Calculated properties

Within one-shot HSE06 on r²SCAN+rVV10 orbitals and geometries, a vacuum-separated ZrO2 (101) slab containing 5 cation planes and constructed from the tetragonal structure (space group P42/nmc) (indexed on a 3.6 × 3.6 × 5.2 Å cell, with 1 HF taken up on each face per 45 Å² cell) (remark: this method missed its lab check; sensitive to the arrangement of H; the k-mesh can miss a band edge) is found to have an ionization energy from the bulk VBM averaged over both surfaces of 8.54 eV.